Computed values

[MACE-MPA-0 (machine-learned potential)] TaPd2Ga (P4/mmm): bulk modulus = 168 GPa
[PET-MAD-S 1.6 (machine-learned potential)] ZnHgIn2F10 (P-1): bulk modulus = 34 GPa
[PET-OMAD-S (machine-learned potential)] Hf2Pt2AlSb (I-42d): bulk modulus = 145 GPa
[r2SCAN meta-GGA] Mn3Pb (Cmcm) (remark: doubtful): bulk modulus = 58 GPa
[HSE06 hybrid DFT] Y3Si2 (P4/mbm): bulk modulus = 80 GPa
[PET-OMat-S (machine-learned potential)] Ni6GaAs (P4/mmm): bulk modulus = 181 GPa
[Stillinger-Weber (force field)] Cd3Zn2Se2Te3 (R3m): bulk modulus = 51 GPa
[PET-OMat-S (machine-learned potential)] ZrPtPb (F-43m): bulk modulus = 119 GPa